DFT results

1. Pb₂TeO₅ in C2/c, no. 15: G0W0 from r²SCAN theoretical electronic energy gap Eg in the G0W0 approximation 3.79 eV
2. Ca₄NCl₅ in C2/m, no. 12: r²SCAN+rVV10 volume per atom 23.3 Å³ per atom
3. Zr3O in R-3c, interstitial H: r2SCAN binding energy for single-H insertion 0.53 eV, ΔV on adding one H atom 0.7 Å³, total magnetic moment of the cell with one extra H atom relative to the pristine cell 0.00 μ_B
4. Lu₄AlN₃ in P6₃/mmc, no. 194, (101̄0) surface: r2SCAN electron work function 2.87 eV
5. KMgAsO₄ in P2₁, no. 4: r2SCAN bulk modulus B0 37 GPa
6. ScInS₃ in P1̄, no. 2: HSE06 theoretical band-gap energy 2.14 eV
7. BiGeTe3 in R-3: HSE06 theoretical smallest direct band-gap energy Eg,dir 0.89 eV
8. Sc₂Al₃ in Fdd2, no. 43, (010) surface: r²SCAN+rVV10 electron work function 3.75 eV
9. Lu₁₆Cu₁₅CrO₄₈ in P1, no. 1: r²SCAN+U E_form -2.31 eV/atom
10. SrCu₂As₂ in I4/mmm, no. 139, (116) surface: r²SCAN+rVV10 surface energy per unit area 0.74 J m-2
11. CuBe₂GaS₄ in I4̄, no. 82: HSE06 theoretical band-gap energy 3.38 eV
12. TiGe₄O₁₀ in P1̄, no. 2, put: acceptor, on: cation, density: 16, kelvin: 300, level: hse06-edges: py-sc-fermi, on r²SCAN's energies with HSE06's band edges log10 valence-band hole density (cm⁻³, T = 300 K) 9.6, Fermi level relative to the VBM at 300 K 0.60 eV
13. NbCuSi in Pnma: r2SCAN density 7.33 g/cm^3, energy relative to the most stable decomposition products 23 meV atom⁻¹, cohesive energy 5.50 eV/atom, total DOS at the Fermi energy 0.11 per eV per atom
14. BiScSe in Pnma, no. 62: r2SCAN density 5.91 g/cm^3, energy relative to the most stable decomposition products 160 meV atom⁻¹, cohesive energy 4.07 eV/atom
15. SnSb₄Se₄ in P3̄m1, no. 164: optB88-vdW volume per atom 28.9 Å³ per atom
16. Fe₅Be in Cmmm, no. 65, (010) surface: RPBE Ead of N using RPBE -1.66 eV